Computed values

compound, system, functional, remark, energy of solution of rock-salt SrO with formation of monoclinic ZrO2 [eV per Sr]
"freestanding ZrO2 membrane with (111) faces and 6 cation layers, derived from the polar oIII polymorph (Pca2_1)", "polar axis c, 1 OH⁻ on the positive face and 1 H⁺ on the negative face, with 1 Sr for Zr and 1 O vacancy per 46 Å² cell, dopants in the outermost cation layer at the positive face", PBEsol on r2SCAN+rVV10 geometries, not checked against measurements; includes a lasting rearrangement of the host, -1.708